DFT results

At the BLYP level, Fe3Al2Si3O12 garnet shows a lattice constant a of 11.744 Å. In the lab, Fe3Al2Si3O12 (Ia-3d) shows a = 11.528 Å (almandine, synthetic end member).
At the r2SCAN0 level, monoclinic MgGa2S4 [#15] shows a theoretical least direct gap of 4.32 eV.